Computed values

PET-OMAD-S (machine-learned potential) predicts that PtCs₂Te₂ in C2/m has an average volume per atom of 37 Å³/atom. DFT-PBEsol gives AgNiSrGe in P4/nmm an average volume per atom of 21 Å³/atom.